Simulation summary

r2SCAN+rVV10 gives Ir2PdS4 (P2_1/c) a formation enthalpy of -0.49 eV/atom. r2SCAN gives Sn2ZnAu2Cu2Ni2Ba (Cmmm) a formation enthalpy of -0.15 eV/atom. r2SCAN+U predicts that AlInNi2O5 (P2_1) has a formation enthalpy of -2.00 eV/atom. HSEsol gives LiTiHF6 (P-1) a formation enthalpy of -3.04 eV/atom.